We ran HSE03 on Mg5SrP4 (P-3m1) and found that its computed E_gap is 1.7 eV.
When GaSeF (C2/m) is calculated with HSE06+D3(BJ), the computed E_gap is 3.1 eV.
When L12 GaFe3 (+2% strain along [110], no Poisson relaxation) is calculated with HSE, the computed E_gap is 0.0 eV.
When Mg4CsSbAs2 (P4/mmm) ((100)-plane biaxial strain: +2%, cell clamped out of plane) is calculated with DSH, the computed E_gap is 1.8 eV.
When Al5B2P2As5 (R3m) is calculated with HSE, the computed E_gap is 1.1 eV.
When GaIn2P2As (Imm2) is calculated with HSE06@PBE, the computed E_gap is 1.0 eV.
We ran r²SCAN on GaRh2Sc (Cmcm) and found that its computed E_gap is 0.0 eV.
We ran r²SCAN on Fe5Ge (P-3m1) (-0.5% biaxial strain in the (11-20) plane) and found that its computed E_gap is 0.0 eV.
We ran AM05 on Ag3PSe4 (Pmn2_1) and found that its computed E_gap is 0.4 eV.
We ran r²SCAN on Ti2ZrHfAs2 (Cmmm) and found that its computed E_gap is 0.0 eV.
When Mg3La2O6 (R3m) is calculated with HSE, the computed E_gap is 2.2 eV.
We ran HSE on Al3ScN4 (P-43m) and found that its computed E_gap is 4.5 eV.
When Ir4Ti3Mg (R-3m) is calculated with HSE, the computed E_gap is 0.0 eV.
We ran HSE on Sn3Sb (I-42d) and found that its computed E_gap is 0.0 eV.
We ran HSE on GeZr2C2Sn (I-4m2) and found that its computed E_gap is 0.0 eV.
We ran HSE on BiMg2SbN4 (Pmn2_1) and found that its computed E_gap is 1.5 eV.
When Nb8Pt (Fmmm) is calculated with HSE, the computed E_gap is 0.0 eV.
When PtGeO2 (P4/nmm) is calculated with TASK, the computed E_gap is 0.0 eV.
When Cl3F (Cmc21) is calculated with r²SCAN, the computed E_gap is 3.0 eV.
We ran HISS on GaSc3Ba2O8 (P3) and found that its computed E_gap is 5.5 eV.
When Ga2MgGeO6 (R3) is calculated with r²SCAN, the computed E_gap is 3.8 eV.
We ran HSE06+D3(BJ) on Sn2ZrSe6 (P-31c) (in the ZrSn2S6 lattice) and found that its computed E_gap is 0.7 eV.
When ReMoTiS6 (P3m1) is calculated with LAK, the computed E_gap is 0.0 eV.
When Si5GeP8 (Cc) is calculated with HSE, the computed E_gap is 1.2 eV.